DFT results

Crystal  Symmetry  System  Functional  Result
Li2AgVS3Se  Cm, No. 8  -  SCAN  50th-percentile optical transition energy 4.794 eV
antimony oxysulfide (Sb2OS2)  Cmc21, No. 36  -  GW (G0W0@r2SCAN)  50th-percentile optical transition energy 4.333 eV
Si2Sb2Te3S3  P1, No. 1  -  HSE06+D3(BJ)  50th-percentile optical transition energy 3.594 eV
YAgZrS4  Imma, No. 74  -  DFT-HSE06  50th-percentile optical transition energy 6.018 eV
Ag3PSe4  I-42m  -  DFT-r2SCAN  50th-percentile optical transition energy 3.810 eV
AgBC4N4  P-43m  -  DFT-PBEsol  50th-percentile optical transition energy 7.554 eV
rhombohedral BiAlO3  R3c  As substituting for Al, 1 in 8  DFT-r2SCAN  50th-percentile optical transition energy 6.866 eV
CaH4O2BrCl  Cm, No. 8  -  DFT-HSE06  50th-percentile optical transition energy 10.79 eV
Ga4C3  C2/m, No. 12  -  HLE16  50th-percentile optical transition energy 4.942 eV
CsTlCdTiO4  I-4  -  DFT-HSE06  50th-percentile optical transition energy 8.469 eV
Cu4Al2InBS8  C2, No. 5  -  DFT-HSE06  50th-percentile optical transition energy 7.349 eV; mixing enthalpy with respect to I-4 Cu2AlBS4 and I-4 Cu2AlInS4 40.24 meV atom⁻¹
In4HfSn2O12  P1, No. 1  -  DFT-PBEsol  50th-percentile optical transition energy 7.913 eV; mixing enthalpy with respect to P1 In4Sn3O12 and P1 In4Hf3O12 -5.476 meV atom⁻¹